{"formula": "Ce2BaSnO6", "sg": "R3, rhombohedral", "xc": "PBEsol", "theoretical bandgap [eV]": 1.45}
{"formula": "MgCdSn4O6", "sg": "P3m1, trigonal", "xc": "PBEsol", "formation energy [eV/atom]": -1.22}